## monoclinic AsP3Si2Zn2 in #5
r2SCAN+D4 results
remark: doubtful: it includes the strain energy of another functional's geometry
energy of formation: -0.37 eV per atom

## hexagonal AgF2Li in #194
r2SCAN meta-GGA results
energy of formation: -2.15 eV per atom

## GaInAsSb in Pmm2
PET-OMAD-S (machine-learned potential) results
energy of formation: -0.14 eV per atom

## monoclinic CaHfO6PbZr in #8
MS-B86bl results
energy of formation: -2.81 eV per atom

## tetragonal In2PSb in #122
HSE06 hybrid DFT results
energy of formation: -0.26 eV per atom

## cubic OSr3Y in #221
DFT (PBEsol) results
energy of formation: -0.81 eV per atom

## Heusler AlRu2Ta in #225
r2SCAN meta-GGA results
energy of formation: -0.83 eV per atom

## orthorhombic cadmium metasilicate in #72
MACE-MPA-0 (machine-learned potential) results
energy of formation: -2.20 eV per atom
measured: CdSiO3 (monoclinic, P21/c): formation enthalpy -1189 kJ/mol (298 K)

## cubic BaKO6Ta2 in #225
r2SCAN meta-GGA results
energy of formation: -3.07 eV per atom

## orthorhombic Mg5SSe4 in #71
DFT (PBEsol) results
energy of formation: -1.30 eV per atom

## monoclinic BaBrClH in #6
DFT (PBEsol) results
energy of formation: -1.88 eV per atom

## rhombohedral F6FeSr in #148
AM05 results
remark: doubtful
energy of formation: -2.75 eV per atom

## monoclinic CaGeO8P2 in #12
DFT-LDA results
energy of formation: -2.59 eV per atom

## tetragonal Co2La2SiSn in #99
MACE-MPA-0 (machine-learned potential) results
energy of formation: -0.53 eV per atom

## cubic AlIr2Si in #225
r2SCAN+rVV10 results
energy of formation: -0.57 eV per atom

## cubic Cu4RhTi in #216
DFT (PBEsol) results
energy of formation: -0.18 eV per atom

## rhombohedral AsCdHfN in #166
DFT (PBEsol) results
energy of formation: -0.76 eV per atom

## B6P2AsSb3 in P3m1
r2SCAN+rVV10 results
energy of formation: 0.11 eV per atom

## rhombohedral Mg3Sc2 in #166
DFT (PBEsol) results
energy of formation: 0.01 eV per atom

## cubic BiIn4Sb3Sn4 in #215
DFT (PBEsol) results
energy of formation: 0.13 eV per atom

## tetragonal CHf2N2Zr in #107
r2SCAN meta-GGA results
energy of formation: -1.70 eV per atom

## tetragonal GeO4Pt in #109
HSE06 hybrid DFT results
remark: doubtful: it includes the strain energy of another functional's geometry
energy of formation: -1.15 eV per atom

## monoclinic molybdenum diarsenide in #12, C2 starting geometry
r2SCAN meta-GGA results
energy of formation: -0.28 eV per atom

## rhombohedral AgK2Rb3Sb2 in #166
DFT (PBEsol) results
energy of formation: -0.39 eV per atom

## orthorhombic As2BaCaSr in #36
DFT (PBEsol) results
energy of formation: -1.15 eV per atom

## trigonal AsI4P3Te4 in #156
DFT-LDA results
energy of formation: -0.21 eV per atom

## orthorhombic diphosphorus trisulfide in #62
r2SCAN+D3(BJ) results
energy of formation: -0.11 eV per atom
measured: P2S3 (phase not stated): formation enthalpy -19.2 kcal/mol (relative to white phosphorus)

## Ge4Sn2S4TeSe in Cm
PET-OMAD-S (machine-learned potential) results
energy of formation: -0.28 eV per atom

## trigonal C2Si2VW3 in #156
MS0 results
energy of formation: 0.09 eV per atom

## trigonal Cd2MgS4Zn in #156
DFT (PBEsol) results
energy of formation: -0.86 eV per atom

## tetragonal Au2CaGeTi in #119
DFT (PBEsol) results
energy of formation: -0.52 eV per atom

## cubic GeRu2 in #225
r2SCAN meta-GGA results
energy of formation: 0.24 eV per atom